Computed values

crystal	space group	case	method	remark	result
zircon-type ZrSiO$_4$	-	Ti$_{Si}$ center	DD-RSH-CAM	less sure for a partly filled d or f shell; a charge may not be stable; the carriers may be the host's own; this method missed its lab check	(-/2-) double acceptor level above the valence band 7.72 eV; (-/2-) double acceptor level below the conduction band 0.28 eV
o-hafnium oxide	Pca2$_1$	Al$_{Hf}$-Va$_{O}$, charge 0, spin 1/2, on the O site with 4 Hf at a mean 2.18 Å, about C1 symmetry, nucleus: O with 4 Hf at 2.12 to 2.22 Å, 2.21 Å from the atom with the most spin	r²SCAN on HSE06 geometries	the electron may be partly the host's own	e²qQ/h for ¹⁷O -1.45 MHz; spin-up minus spin-down electron count in the atom's Voronoi cell 0.059 electrons
Si (silicon)	-	Au$_{Si}$-C$_{Si}$, ground-state structure at each charge state q	DD-r²SCAN	the spin is unsure	(0/-) acceptor level above the valence band 0.57 eV; pressure coefficient of the (0/-1) transition level relative to the valence band maximum 2 meV/GPa; pressure coefficient of the energy separation from the (0/-1) level up to the CBM -19 meV/GPa
Co substituted on the Al sublattice at the Al-terminated θ-CuAl$_2$(001) ‖ O-terminated α-quartz SiO$_2$(0001) coincidence interface	-	1 solute per 1.08 nm², 3:5 surface unit cell match, twist angle 15°, SiO$_2$ strain 3.5% and -0.4%	DFT-r2SCAN	this method missed its lab check; an idealized interface, with no sites tried inside the SiO2; the partner has distorted; the fracture surfaces are metastable; may depend strongly on the coverage; the conductor would break within itself first; the bare oxygen-rich face may have a lower form	solute-induced change in the work of separation per solute atom in the Rice-Wang model, solute on the CuAl$_2$ side after fracture (negative = embrittling) 0.69 eV; change in ideal work of separation per unit area on solute segregation, solute remaining on the CuAl$_2$ surface 0.10 J m-2
gaseous cyclohexene	-	-	binary-encounter-Bethe (BEB) theory on G0W0 levels//ωB97X-D3(BJ)	not checked against measurements	electron-impact TICS at 70 eV 16.3 Å²; electron-impact TICS at 100 eV 15.7 Å²; electron-impact TICS at 200 eV 12.3 Å²; electron-impact TICS at 500 eV 7.16 Å²; electron-impact TICS at 1000 eV 4.32 Å²
O-vacancy defect near the interface of an amorphous La$_2$O$_3$ film on amorphous HfO$_2$	-	5.2 Å deep in the a-HfO$_2$ layer measured from interface 2, bonded to 3 Hf	DFT-r2SCAN	one site in one model; the glass itself may hold the carrier; includes a wider rearrangement of the stack; not converged with the cell's size; a lower structure may be missing; the same calculation in HSE06 missed its lab check	defect level (+2/0) above E$_V$ of a-La$_2$O$_3$ 2.96 eV
bare Ir(111) substrate	-	ordered monolayer of the phosphonic acid C11H26NO3P (R-PO(OH)2 → RPO3H* + ½ H2, R = 11-aminoundecyl), molecular coverage 4.49 nm⁻², 2 per periodic cell	rev-vdW-DF2	this kind of calculation missed its lab check	monolayer height, measured from the uncoated surface's highest atom to the molecules' highest atom with H omitted 15.6 Å
hydroxylated α-cristobalite SiO$_2$(101) (single silanols, 4.9 OH/nm²)	-	gain peak (mostly the O-H stretch of OH bonded to Hf and Zn) in the infrared difference spectrum (after less before, reacting groups only, field normal to the surface, 20 cm-1 line width) of the step Hf-O-H* + ZnEt2 → Hf-O-ZnEt* + C2H6 (earlier: HfCl4 binds at O-H and loses Cl as HCl, then H2O replaces the grafted group's Cl with OH, releasing HCl (three times)), cell area 1.6 nm²	r²SCAN+rVV10	not checked against measurements; the product may have lower forms	IR intensity gained per cell (single-line equivalent at equal height) 27 km/mol